Cs3Cl2Br in P-6m2, +1.6% uniaxial strain along [0001] / rSCAN / calculated band gap 4.91 eV
tetragonal Yb₂NiPdSb₂ in P-4m2 / HSE06 (remark: 4f levels left out) / calculated band gap 0.00 eV
rhombohedral Na₃TaSeTe₃ in R3m / PBEsol / calculated band gap 0.79 eV
tetragonal La₂CuAu₃In₄ in P-4m2 / r2SCAN / calculated band gap 0.00 eV
orthorhombic ordered MgS₀.₂₅Se₀.₇₅ in Pmn2₁ / LAK / calculated band gap 3.95 eV
RuAgPtNiAl4 in Pmmm / HSE06 / calculated band gap 0.00 eV
monoclinic Cs₄Rb₄ZnHgBi₄ in C2/m / DD-RSH-CAM / calculated band gap 1.36 eV
tetragonal Tl₂ZnF₄ in I4/mmm, (001) plane strained biaxially by -2% / HSEsol / calculated band gap 4.66 eV
tetragonal FeNi₂Ga in P4/mmm, at 5 GPa / rVV10 / calculated band gap 0.00 eV
tetragonal ZrO₂, shear strain of +2.25% between the [001] and [110] directions / BLYP / calculated band gap 4.11 eV [experimental value: unstrained ZrO2 (tetragonal, P42/nmc): band gap 5.8 eV]
zinc-blende HgSe / HSE06 / calculated band gap 0.00 eV [experimental value: band gap 0.0 eV (zero-gap material)]
orthorhombic FeCoNi₆ in Cmcm, (010) plane strained biaxially by -0.5% / HSE06 / calculated band gap 0.00 eV